{"formula": "ordered Si0.5Ge0.25Sn0.25", "sg": "Cm", "case": "+0.5% uniaxial deformation along [100]", "xc": "DFT (PBEsol)", "maximum first-shell Si–neighbour separation r_max [Å]": 2.598, "mean ε_trans [%]": -0.147}
{"formula": "MoW2Si6", "sg": "C222", "case": "under biaxial strain of -0.5% in the (001) plane", "xc": "DFT (PBE)", "maximum first-shell Si–neighbour separation r_max [Å]": 2.684, "perpendicular strain ε⊥ along the (001) normal [%]": 0.332}
{"formula": "ordered Si0.5Ge2.5N4", "sg": "Pm", "case": "under biaxial strain of -0.8% in the (001) plane", "xc": "DFT (r2SCAN)", "maximum first-shell Si–neighbour separation r_max [Å]": 1.769, "perpendicular strain ε⊥ along the (001) normal [%]": 0.612}
{"formula": "ordered Sn0.5Si0.5O2", "sg": "P2", "case": "under biaxial strain of +1% in the (001) plane", "xc": "DFT (PBE)", "maximum first-shell Si–neighbour separation r_max [Å]": 1.653, "perpendicular strain ε⊥ along the (001) normal [%]": -0.501}
{"formula": "Si5C7", "sg": "Cm", "case": "under biaxial strain of +1% in the (010) plane", "xc": "DFT (r2SCAN)", "maximum first-shell Si–neighbour separation r_max [Å]": 2.768, "perpendicular strain ε⊥ along the (010) normal [%]": -0.061}
{"formula": "Cs2SiP2", "sg": "Ibam", "xc": "DFT (PBEsol)", "maximum first-shell Si–neighbour separation r_max [Å]": 2.280}
{"formula": "SnSi2O6", "sg": "C2", "case": "under biaxial strain of -2.25% in the (001) plane", "xc": "DFT (PBEsol)", "maximum first-shell Si–neighbour separation r_max [Å]": 1.639, "perpendicular strain ε⊥ along the (001) normal [%]": 0.927}
{"formula": "MnP-type NiSi", "case": "under biaxial strain of +0.8% in the (001) plane", "xc": "DFT (PBEsol)", "maximum first-shell Si–neighbour separation r_max [Å]": 2.689, "perpendicular strain ε⊥ along the (001) normal [%]": -0.869}
{"formula": "HfTa5C3Si3", "sg": "Cm", "case": "under biaxial strain of -2% in the (001) plane", "xc": "DFT (PBEsol)", "maximum first-shell Si–neighbour separation r_max [Å]": 3.070, "perpendicular strain ε⊥ along the (001) normal [%]": 1.873}
{"formula": "orthorhombic tridymite (SiO2)", "sg": "C2221", "case": "+2.4% biaxial strain in the (001) plane", "xc": "DFT (PBE)", "maximum first-shell Si–neighbour separation r_max [Å]": 1.626, "perpendicular strain ε⊥ along the (001) normal [%]": 0.293}
{"formula": "ZrSi5N8", "sg": "Pm", "case": "-1.5% biaxial strain in the (010) plane", "xc": "DFT (PBE)", "maximum first-shell Si–neighbour separation r_max [Å]": 1.813, "perpendicular strain ε⊥ along the (010) normal [%]": 0.728}
{"formula": "SiCO4", "sg": "Cmmm", "case": "P = 2 GPa", "xc": "PBE+D3(BJ)", "maximum first-shell Si–neighbour separation r_max [Å]": 1.670, "volumetric change [%]": -2.783}
{"formula": "HfPtSi", "sg": "Pnma", "case": "+3% uniaxial strain along [001]", "xc": "DFT (PBEsol)", "maximum first-shell Si–neighbour separation r_max [Å]": 2.823, "mean ε_trans [%]": -0.852}
{"formula": "FeCaSi2O6 hedenbergite", "case": "-2.25% uniaxial deformation along [001]", "xc": "DFT (r2SCAN)", "maximum first-shell Si–neighbour separation r_max [Å]": 1.678, "mean ε_trans [%]": 0.697}
{"formula": "AuCoSi2", "sg": "Pmn21", "case": "-3.6% uniaxial deformation along [100]", "xc": "DFT (PBE)", "maximum first-shell Si–neighbour separation r_max [Å]": 2.698, "mean ε_trans [%]": 1.468}
{"formula": "TiZr2NbSi4", "sg": "Pmmm", "case": "+2.4% biaxial strain in the (001) plane", "xc": "DFT (PBEsol)", "maximum first-shell Si–neighbour separation r_max [Å]": 3.059, "perpendicular strain ε⊥ along the (001) normal [%]": -2.264}
{"formula": "ordered Sn0.75Si0.25O2", "sg": "Pmmm", "case": "under biaxial strain of +2% in the (010) plane", "xc": "DFT (PBE)", "maximum first-shell Si–neighbour separation r_max [Å]": 1.984, "perpendicular strain ε⊥ along the (010) normal [%]": -0.808}
{"formula": "NbWMoSi6", "sg": "Fmm2", "xc": "DFT (PBEsol)", "maximum first-shell Si–neighbour separation r_max [Å]": 2.652}
{"formula": "ordered Ge0.5Si0.5O2", "sg": "C2", "case": "+3% uniaxial deformation along [001]", "xc": "DFT (r2SCAN)", "maximum first-shell Si–neighbour separation r_max [Å]": 1.624, "mean ε_trans [%]": -1.119}
{"formula": "ordered Sn0.2Si0.3Ge0.5", "sg": "Imm2", "case": "+1.5% uniaxial deformation along [010]", "xc": "DFT (r2SCAN)", "maximum first-shell Si–neighbour separation r_max [Å]": 2.445, "mean ε_trans [%]": -0.299}
{"formula": "NiHfSi2", "sg": "Pmm2", "case": "P = 10 GPa", "xc": "DFT (PBEsol)", "maximum first-shell Si–neighbour separation r_max [Å]": 2.934, "volumetric change [%]": -6.011}
{"formula": "Pt3CoSi8", "sg": "Cmmm", "xc": "DFT (PBE)", "maximum first-shell Si–neighbour separation r_max [Å]": 3.031}
{"formula": "ZrPtSi2", "sg": "Pmc21", "case": "-2% uniaxial strain along [010]", "xc": "DFT (PBEsol)", "maximum first-shell Si–neighbour separation r_max [Å]": 3.087, "mean ε_trans [%]": 0.979}
{"formula": "NiCoPt6Si8", "sg": "Cm", "case": "under biaxial strain of +1% in the (001) plane", "xc": "DFT (PBEsol)", "maximum first-shell Si–neighbour separation r_max [Å]": 2.926, "perpendicular strain ε⊥ along the (001) normal [%]": -0.902}
{"formula": "SnSiGe2O8", "sg": "P-1", "case": "under biaxial strain of +1% in the (001) plane", "xc": "DFT (r2SCAN)", "maximum first-shell Si–neighbour separation r_max [Å]": 1.838, "perpendicular strain ε⊥ along the (001) normal [%]": -0.667}
{"formula": "TiSiO4", "sg": "Pmma", "case": "under biaxial strain of +1.5% in the (001) plane", "xc": "DFT (PBE)", "maximum first-shell Si–neighbour separation r_max [Å]": 1.639, "perpendicular strain ε⊥ along the (001) normal [%]": -2.186}
{"formula": "CoPd3Si4", "sg": "Pm", "case": "-1.2% biaxial strain in the (001) plane", "xc": "DFT (PBEsol)", "maximum first-shell Si–neighbour separation r_max [Å]": 2.806, "perpendicular strain ε⊥ along the (001) normal [%]": 1.271}
{"formula": "ordered NiSn0.75Si0.25", "sg": "Pm", "case": "under biaxial strain of +3% in the (010) plane", "xc": "DFT (r2SCAN)", "maximum first-shell Si–neighbour separation r_max [Å]": 2.499, "perpendicular strain ε⊥ along the (010) normal [%]": -4.343}
{"formula": "CrB-type CaSi", "xc": "DFT (PBEsol)", "maximum first-shell Si–neighbour separation r_max [Å]": 2.431}
{"formula": "ZrSi3O8", "sg": "Fmm2", "xc": "DFT (r2SCAN)", "maximum first-shell Si–neighbour separation r_max [Å]": 1.620}
{"formula": "SnSi5", "sg": "P21/m", "case": "under biaxial strain of -1% in the (001) plane", "xc": "DFT (r2SCAN)", "maximum first-shell Si–neighbour separation r_max [Å]": 2.589, "perpendicular strain ε⊥ along the (001) normal [%]": 0.514}
{"formula": "NbW2MoSi8", "sg": "Cmmm", "xc": "DFT (r2SCAN)", "maximum first-shell Si–neighbour separation r_max [Å]": 2.653}